DFT results

According to PBE0-D3(BJ)//ωB97X-D3(BJ), gaseous Rh(CH3CH(CH3)O)F5 (remark: spin-contaminated; a ground state's spin is unsure; a species has a lower, rearranged form) has an energy of the quartet relative to the doublet of -2.5 kJ/mol. At the PBE0-D3(BJ)//ωB97X-D3(BJ) level, gaseous Ni(CH3NC(CH2)NCH3)(Me-amd) (Me-amd: N,N'-dimethylacetamidinate) shows an energy of the quartet relative to the doublet of 13.9 kJ/mol. According to PBE0-D3(BJ)//ωB97X-D3(BJ), gaseous Rh(OOH)F5 (remark: spin-contaminated; a ground state's spin is unsure; a species has a lower, rearranged form) has an energy of the quartet relative to the doublet of 1.0 kJ/mol.